First-principles data

Zn2CdHgS3Se (Amm2), +0.75% biaxial strain in the (100) plane by HSE06 -> lattice parameter a 3.994 Å, b-axis length 8.144 Å, unit cell dimension c 11.65 Å, ρ 5.423 g/cm3, nearest-neighbor distance averaged over all atoms 2.437 Å, minimum distance from Hg to its nearest neighbors 2.575 Å
LiMgBN2 (No. 119) by PBEsol (remark: without LO-TO splitting) -> top zone-centre optical mode 1705 cm⁻¹